First-principles data

Q: What does HSE give for Sn on La's site in amorphous La2O3 (mean over sites) (remark: this method failed its lab check; a learned potential made the glass)?
A: The effective Hubbard U in charge state 0 is -1.38 eV.

Q: What does r2SCAN+rVV10 give for amorphous Ge36Sn5Te59 (remark: a learned potential made the glass; this method failed its lab check; its conductivities tend to be low)?
A: The κ_AF at 300 K is 0.158 W/m-K and the 300 K thermal diffusivity is 0.127 mm²/s.

Q: What does HSE give for B replacing Al (BAl) in a-Al25Hf12.5O62.5 (remark: this method failed its lab check; a learned potential made the glass; the carrier often lies away from the defect)?
A: The standard deviation of the (+1/0) charge transition level above the VBM across sites is 0.24 eV and the standard deviation of the (0/-1) charge transition level above the VBM across sites is 0.17 eV.

Q: What does r²SCAN give for a-B55H45 (1.846 g/cc) (remark: a learned potential made the glass)?
A: The static relative permittivity is 7.990.